First-principles data

According to HSE06 on r²SCAN+rVV10 geometries, a polar o-phase (Pca21) HfO2 (011) film with 8 layers of metal ions and vacuum on both sides (c as the polar axis, biaxial strain of -3%, OH⁻/H⁺ adsorbed on the positive/negative polar surfaces, 1 each per 35 Å²) (remark: not checked against measurements; the bare film is only metastable; it may have no barrier to the lower form; sensitive to the arrangement of H; only metastable) has an ionisation potential shift relative to the clean slab (measured from the bulk valence band maximum, averaged over the two faces) of -0.50 eV. At the optB88-vdW on rev-vdW-DF2 geometries level, an ordered monolayer of the phosphonic acid C12H11O3P (R-PO(OH)2 → RPO3H* + ½ H2, R = biphenyl-4-yl) on clean Ni(111) (surface density 3.85 molecules per nm², 2 in each cell) (remark: not checked against measurements) shows a SAM formation energy per molecule vs the unfunctionalized surface and gas-phase precursor (negative if exothermic) of -2.52 eV. According to HSE06 on r²SCAN geometries, interstitial Be at the perfect basal screw dislocation in GaN (P63mc) (Burgers vector 1/3⟨11-20⟩, line along ⟨11-20⟩, core structure: shuffle set, in the middle of a six-membered ring, one defect per 12.7 Å of line) (remark: the same calculation in r2SCAN missed its lab check in Si; the core shifts or is rebuilt, so it depends on the defects' spacing) has a defect–dislocation interaction energy, attraction counted as positive, Fermi energy 0.16 eV above the valence band edge of 2.31 eV and a defect–dislocation interaction energy, attraction counted as positive, Fermi energy 2.98 eV above the valence band edge of 4.28 eV. According to r2SCAN, an O atom (bonded to 2 In and 1 Ga; 2.78 Å from the defect) at an O vacancy holding two H (charge 0; as two H on metals; the missing O was bonded to 2 In and 2 Ga; nearest metals Ga at 1.8 Å, In at 2.3 Å, Ga at 2.5 Å, In at 2.6 Å and Ga at 3.5 Å) in amorphous InGaO_x (In/Ga = 3/1) (remark: such values missed their lab check; a learned potential made the glass) has a ¹⁷O C_Q of 4.87 MHz and an EFG asymmetry parameter η of 0.14. At the HSE06 ΔSCF on r²SCAN+rVV10 geometries level, a surface O atom (bonded to Si, and to Ti of the adsorbate; 0.5 Å below the adsorbate-free surface's top heavy atom; one of 2 alike) beside the adsorbed product of the step O-H* + O-TiBr3* → (O)2TiBr2* + HBr (earlier: TiBr4 binds at O-H and loses Br as HBr) on amorphous SiO2 with 4.1 OH per nm² (coverage 0.69 per nm²) (remark: its lab check passed, but had no case like this; one small patch, and a learned potential made the glass; the surface is metastable, as it has a lower form; the product may have lower forms) shows a BE(O 1s) relative to E_vac of the surface prior to adsorption (single-line experimental calibration) of 537.36 eV and a ΔBE(O 1s) vs. the substrate peak of -0.81 eV. At the HSE06 level, the P_Si-Mg_Si associate in 4H-SiC (4H polytype, charge 0, spin 1/2, on the quasi-cubic site of Si and the quasi-cubic site of Si, about C1 symmetry, nucleus: C with 4 Si at 1.88 to 1.90 Å, 2.88 Å from the atom with the most spin) shows an isotropic HFCC for ¹³C of 16.6 MHz, a ¹³C anisotropic hyperfine parameter b (A∥ = a + 2b) of 6.18 MHz, a spin density integrated over the atom's Voronoi cell of 0.056 electrons, a l = 0 projected spin population in the atom's PAW sphere of 0.003 electrons and an integrated p spin density inside the atomic PAW sphere of 0.033 electrons. According to r2SCAN, Si-site B at the commensurate MoSi2(110)/TaN(0001) heterointerface, with tetragonal MoSi2 and Ta-terminated TaN of WC type (substituting on the most compressed Si site, one solute atom per 0.71 nm², matched at 4:9 surface cells, rotated by 0.1°, TaN strained by 2.8% and 2.5%) (remark: not checked against measurements; an idealized interface, with no sites tried inside the TaN) has an E_seg relative to a substitutional site in bulk MoSi2 (negative if bound) of -0.35 eV. According to PBE0-D3(BJ)//ωB97X-D3(BJ), the reactant complex of the gas-phase silylation Cu(acac)2 + SiH2Cl2 → Cu(SiHCl2)(acac) + Hacac (doublet; Hacac: acetylacetone (enol), acac: acetylacetonate) (remark: not checked against measurements) has an enthalpy at 298 K with respect to the infinitely separated reactants of -24.3 kJ mol⁻¹. According to r²SCAN+rVV10//rev-vdW-DF2, the reaction cyclo[CH(O)CHCHCHCH]* → (Cp)* + O* on Ir(100) (remark: the same calculation in rev-vdW-DF2 missed its lab check) has an intrinsic activation energy of the surface step, from the adsorbed reactant of 0.76 eV. According to r2SCAN, BaF2 (#225) (fluorite structure, uniaxial tension along [100], all other stress components relaxed) has a lateral strain in the [010] direction at 1% elongation of -0.3 %, a lateral strain in the [010] direction at 2.5% elongation of -0.8 %, a lateral strain in the [010] direction at 5% elongation of -1.6 %, a lateral strain in the [010] direction at 7.5% elongation of -2.3 %, a lateral strain in the [010] direction at 10% elongation of -3.0 % and a lateral strain in the [010] direction at 12.5% elongation of -3.6 %. At the PBE0-D3(BJ)//ωB97X-D3(BJ) level, the gas-phase ligand exchange WO2Cl2 + In(CH3)3 → WO2(CH3)Cl + In(CH3)2Cl (remark: not checked against measurements; DFT didn't confirm the whole path; a lower saddle may exist; part of the path wasn't followed, so the barrier may be higher) shows an activation enthalpy ΔH‡ at 298 K relative to separated reactants (singlet pathway) of -11.4 kJ mol⁻¹. According to r2SCAN, Sb_La in hexagonal La2O3 (#164) (net spin moment: 1 μB for charge +1, 0 μB for charge 0) (remark: one charge is never the lowest (negative U); such energies were too low in their lab check) has a vertical emission energy for recombination of a conduction band electron with the defect in charge state +1 of 1.96 eV and a vertical excitation energy from the defect level to the CBM, initial charge state 0 of 4.00 eV. At the rev-vdW-DF2//r²SCAN+rVV10 level, the reaction Co* + 2 Cl* + 2 NMe3(g) → CoCl2(NMe3)2(g) at the added Co atom (originally bonded to 4 Cl) on CoCl2(10-14) with one added CoCl2 unit (1.49 nm² cell) (remark: not checked against measurements) shows an energy of the overall reaction per atom removed of -1.13 eV. According to BEEF-vdW on rev-vdW-DF2 geometries, an ordered monolayer of the alcohol C4H10O (R-OH → RO* + H*, R = butyl, H* on a surface anion) on bare monoclinic ZrO2(001) (3.73 molecules per nm², 1 per cell) (remark: not checked against measurements; the surface may rebuild to a lower form) has a SAM formation energy per molecule vs the unfunctionalized surface and gas-phase precursor (negative if exothermic) of -1.53 eV. At the r²SCAN on HSE06 geometries level, Zn on Si's site next to interstitial Cr in diamond cubic Si (Fd-3m) (charge +1, spin 3/2, about C3v symmetry, nucleus: Si with 4 Si at 2.34 to 2.35 Å, 4.9 Å from the atom with the most spin, mean of 3 alike) (remark: may be spin-contaminated) shows a spin density integrated over the atom's Voronoi cell of 0.007 electrons. At the transition-state theory with Eckart tunneling on PBE0-D3(BJ)//ωB97X-D3(BJ) level, the gas-phase reaction between WF6 and SiHCl yielding the insertion product W(SiHClF)F5 (remark: the same calculation in ωB97M-V missed its lab check on rates; may be far slower at low pressure) shows a log10(k∞/cm³ molecule⁻¹ s⁻¹) at 100 °C of -16.4, a log10(k∞/cm³ molecule⁻¹ s⁻¹) at 200 °C of -15.8, a log10(k∞/cm³ molecule⁻¹ s⁻¹) at 300 °C of -15.4 and a log10(k∞/cm³ molecule⁻¹ s⁻¹) at 400 °C of -15.1. At the r²SCAN+rVV10 level, the band of the Si-N stretch of NH bonded to Hf and Si (one mode per cell) at the reacting site after the step N-H* + Hf(NMe2)4 → N-Hf(NMe2)3* + HNMe2 on β-Si3N4(0001) with NH2 and NH coverages of 6.0 and 6.0 nm⁻² (1.5 nm² supercell) (remark: such values missed their lab check in r2SCAN+rVV10; the product may have lower forms) shows a harmonic wavenumber of 892 cm-1. At the r²SCAN+rVV10 on r²SCAN geometries level, the recoil ejection of Cl from the surface of clean Ge(100)-p(2×2) buckled-dimer surface after addition of 4.7 HCl per nm² (primary knock-on atom Cl in the topmost position, 1 Cl–Ge bond to the slab, directed along the normal toward vacuum, 1.28 nm² cell, 0 K) (remark: the same calculation in r2SCAN missed its lab check on differences between elements' cohesive energies) shows a neutral Cl removal energy at frozen geometry of 3.80 eV. At the PBEsol ΔSCF on r²SCAN geometries level, Ga on Al's site next to N on O's site in α-Al2O3 (R-3c) (charge +3, atom: O with 1 N at 1.49 Å and 3 Al at 1.86 to 2.18 Å, 1.5 Å from the defect) (remark: such values missed their lab check) shows an O 1s core-level shift relative to the perfect crystal of 3.58 eV. At the rev-vdW-DF2 level, an ordered monolayer of the carboxylic acid C8H8O2 (R-COOH → RCOO* + H*, R = benzyl, H* on a surface anion) on pristine (101) face of TiO2 in the anatase structure (remark: not checked against measurements; a small difference, which magnifies errors) shows a grafting energy per additional molecule between grafting densities of 2.58 and 3.45 nm⁻² (negative = favourable) of -1.6 eV and a grafting energy per additional molecule between grafting densities of 3.45 and 5.17 nm⁻² (negative = favourable) of -0.7 eV. At the DD-r²SCAN level, N on O's site in rutile GeO2 (P42/mnm) (net spin 0 μB at charge +5 and 1 μB at charge +4, in a metastable form at charge +5) (remark: it has rearranged away from the named sites; the same atoms are lower as another defect; an unsure charge correction; from an extrapolated curve; such barriers missed their lab check, and real ones can be far lower) shows a classical thermal barrier for electron capture from the 1D configuration-coordinate model, starting charge state +5 of 1.31 eV. According to PBEsol, Zr diffusion in bulk fcc Al (remark: the same calculation in r2SCAN missed its lab check) has an Em of the substitutional Zr–Al vacancy pair of 1.29 eV. At the RPBE level, Σ3 (112)[1-10] symmetric tilt grain-boundary diffusion of the substitutional Sn–vacancy pair, vacancy on Al sites, in CsCl-type IrAl (remark: not checked against measurements) shows an energy barrier to migration along [1-10] of 2.76 eV, an energy barrier to migration along [11-1] of 3.20 eV, a migration barrier along the easiest direction, referenced to bulk of 0.54 eV and a migration barrier in the easiest direction minus the bulk's, plus the segregation energy of -0.35 eV. At the r2SCAN level, an O atom (bonded to 2 In, 1 Ga and 1 Zn; 3.88 Å from the defect) at an O vacancy holding two H (charge 0; as two H on metals; the missing O was bonded to 3 Ga and 1 Zn; nearest metals Ga at 1.7 Å, Ga at 2.0 Å, Ga at 2.4 Å, Zn at 2.7 Å and Ga at 3.5 Å) in amorphous multicomponent oxide with In, Ga and Zn cations in a mole ratio of 1:4:1 (remark: such values missed their lab check; a learned potential made the glass; the sign means little, as η is near 1) shows a ¹⁷O C_Q of -3.19 MHz and an EFG asymmetry parameter η of 0.90.